Calculated properties

With PET-OMat-S (machine-learned potential), we obtain for CsRbCa2Bi2 (space group P4mm) a volume of 45.3 Å³ per atom.
With r²SCAN, we obtain for CoPtSi2(001) surface (space group P21, #4) (4.7 Å film) a density of states within about 0.2 eV of the Fermi level of 0.458 states/eV per atom.
With HSE06, we obtain for CsGaS3 (space group P21/c, #14) a lattice constant a of 7.826 Å, a lattice constant b of 12.72 Å and a lattice constant c of 6.554 Å.
Calculations on SrCu2As2(100) surface (space group P4/nmm, #129) (6.4 Å film) with r2SCAN+SOC yield a density of states within about 0.2 eV of the Fermi level of 0.447 states/eV per atom.
With r²SCAN, we obtain for Pd4Au2Cu5 (space group C2/m, #12) a calculated band gap of 0.00 eV.
Calculations on a sheet of HfP2O6F2 (space group P-3m1) (2 layers) with r2SCAN+D3(BJ)-ATM yield a cleavage energy of 0.24 J/m².
Calculations on Ag substituting for Au (next to 9 Au and 1 In) in Au5In (space group P4/mmm) (1 in 20) with HSE06 yield a density of states within about 0.4 eV of the Fermi level of 0.275 states/eV per atom.
Calculations on a neutral vacancy on the gold sublattice in Ni2AuCu (space group I-4m2, #119) (32-atom cell, from the pure elements) with PBEsol yield a formation energy of 1.97 eV.
With LDA, we obtain for VFe2Zn3 (space group P4/mmm, #123) a density of states within about 0.4 eV of the Fermi level of 0.690 states/eV per atom, a spin polarisation near the Fermi level of -13.24 % and a largest spin moment on one atom of 2.295 μB.
Calculations on TaV5C6 (space group C2/m, #12) with WC yield a calculated band gap of 0.00 eV.
With PBEsol, we obtain for YIr3 (space group C2/m) a density of states within about 0.4 eV of the Fermi level of 0.905 states/eV per atom.
Calculations on a two-dimensional structure of ordered MoS0.5SeTe0.5 (space group Cm, #8) (2 layers) with HSE06+D3 (remark: doubtful) yield an ionization energy of 5.61 eV.
Calculations on TaMo2(110) surface (space group P4/mmm, #123) (9.0 Å film) with r2SCAN+SOC (remark: doubtful) yield a density of states within about 0.2 eV of the Fermi level of 0.698 states/eV per atom.
With r²SCAN, we obtain for Cd substituting for Ag (site 3 of 3) in ZrAg5 (space group P4/mmm) (1 in 20) a substitution energy of -0.19 eV.
With HSE06, we obtain for Ca2MgAg3 (space group P-3m1, #164) a density of states within about 0.4 eV of the Fermi level of 0.426 states/eV per atom.
Calculations on InLaGa (space group P-62m, #189) with PET-OMAD-S (machine-learned potential) yield an elastic constant C44 of 33.73 GPa, a highest zone-centre vibration of the computed cell of 164.8 cm⁻¹, a Poisson's ratio (Hill average) of 0.320, a longitudinal speed of sound in a polycrystal of 3.590 km/s, a transverse speed of sound in a polycrystal of 1.845 km/s and an elastic Debye temperature of 211.5 K.